thermal MoSi2 ALD on Si-terminated hexagonal MoSi2(10-11) using a Mo(C6H6)2/SiH4 pulse sequence, doses: 10 Pa for 2 s then 100 Pa for 10 s, with 5 s purges; a mean-field microkinetic model on rev-vdW-DF2 (worse than guessing on published processes) (remark: this model missed its lab check; the model has no sink for the precursor's carbon, so any that stays limits growth; no growth of MoSi2, with solid SiC favoured; that may be false, as this functional puts deposition too far uphill; not yet steady); net per-cycle Mo growth at 300 °C 0.0098 atoms/nm²; net per-cycle Si growth at 300 °C 0.020 atoms/nm²; net per-cycle Mo growth at 400 °C 0.00 atoms/nm²; net per-cycle Si growth at 400 °C 0.00 atoms/nm²
MgO (magnesium oxide) (space group Fm-3m), complex of a substitutional Ti impurity at the Mg site and a substitutional B impurity at the Mg site, charge -1, spin 1, about Cs symmetry, nucleus: O with 5 Mg at 1.96 to 2.07 Å, 3.68 Å from the atom with the most spin, mean of 2 alike; PBEsol on HSE06 geometries; a_iso(¹⁷O) -12.4 MHz; A_dip(¹⁷O) (A∥ = A_iso + 2A_dip) -2.09 MHz; oxygen-17 quadrupole coupling constant (QCC) 1.21 MHz; N↑ − N↓ in the atom's Voronoi cell 0.030 electrons
HfO2 (hafnium oxide) (space group Pca21), substitutional C impurity at the O site, 4-fold Hf-coordinated O site, mean distance 2.18 Å, total magnetic moment 0 μB for q = +4 and 1 μB for q = +3, metastable configuration for q = +3; HISS (remark: it has rearranged away from the named sites; this method missed its lab check); (+4/+3) charge transition level above the VBM 5.06 eV; (+4/+3) charge transition level below the CBM 1.91 eV
diamond-cubic germanium, complex of a F interstitial and a substitutional Al dopant, at the measured lattice, charge -2, C3v symmetry, local vibrational mode: the 2nd highest of 2, 2-fold degenerate; r2SCAN meta-GGA; kinetic energy distribution (KED) fraction for the Al atom in the defect 0.78; kinetic energy fraction of the mode localised on the largest contributor of the 3 Ge neighbours at 2.44 Å from the defect Al 0.07; mode KE fraction on one Ge at 2.44 Å from defect Al (2nd highest of 3 values) 0.07; mode KE fraction on one Ge at 2.44 Å from defect Al (3rd highest of 3 values) 0.07